r2SCAN+U gives monoclinic F4 Mn1 Zn1 (P2_1/c, no. 14) a cell volume per atom of 12.3 Å³ per atom.
r2SCAN+rVV10 gives cubic Ge1 Te8 V4 (F-43m, no. 216) a cell volume per atom of 26.4 Å³ per atom.
r2SCAN gives monoclinic Cu1 Ga1 S1 Se1 (Cc, no. 9) a cell volume per atom of 20.1 Å³ per atom.
r2SCAN gives La3BiO7 (Cmcm) a cell volume per atom of 16.0 Å³ per atom.
r2SCAN gives rhombohedral C3 Cr2 N6 (R-3c, no. 167) a cell volume per atom of 11.1 Å³ per atom.
r2SCAN predicts that orthorhombic As1 Mg2 N3 (Cmc2_1, no. 36) has a cell volume per atom of 12.0 Å³ per atom.
r2SCAN gives kagome CoSn a cell volume per atom of 17.1 Å³ per atom.
r2SCAN+rVV10 predicts that monoclinic Ba1 N1 (C2/m, no. 12) has a cell volume per atom of 24.0 Å³ per atom.